Computed values

compound  system  functional  result
SiH₂(GeH₃)-GeH₃ cluster model of SiGe in the second intermediate state of silicon–germanium bond scission by OH⁻ in water  3 further explicit waters, etchant at 1 mol/L, associative path; at this point: with the bond broken and a new group on the center  B3LYP-D4/C-PCM  Si–Ge distance to the leaving group 4.155 Å; length of the new Si-O bond 1.663 Å; angle between the newly formed bond and the leaving-group bond 90 °
the second transition state in the aqueous cleavage of the Si-Ge bond of SiH(GeH3)F-GeH3 (a cluster model of SiGe) by water  3 further explicit waters, in pure water, associative path; at this point: Si-Ge breaks  B3LYP-D4/C-PCM  Si–Ge distance to the leaving group 3.473 Å; absolute value of the imaginary frequency 62 1/cm
second transition state in the aqueous oxidation of the Si-Ge bond of SiH(GeH3)(OH)-GeH3 (a cluster model of SiGe) by H2O2  3 further explicit waters, etchant at 1 mol/L, multistep oxidation; at this point: H transfer  B3LYP-D4/C-PCM  Si–Ge distance to the leaving group 2.399 Å; absolute value of the imaginary frequency 502 1/cm
the first intermediate in the aqueous cleavage of the Si-Ge bond of Si(GeH3)(OH)2-GeH3 (a cluster model of SiGe) by H2F3⁻  3 further explicit waters, etchant at 1 mol/L, associative path; at this point: adduct  B3LYP-D4/C-PCM  Si–Ge distance to the leaving group 2.395 Å; length of the new Si-F bond 1.731 Å; angle between the newly formed bond and the leaving-group bond 93 °